Computed values

- rhombohedral CdGa4Bi4S [R3m], (010) surface, 4.4 Å thick: DFT-HSE06 (remark: doubtful: it includes the strain energy of another functional's geometry) surface energy 0.26 J/m²
- tetragonal BaAg2Sb2 [P4/nmm], (110) surface, 7.2 Å thick: SevenNet-0 (machine-learned potential) surface energy 0.36 J/m²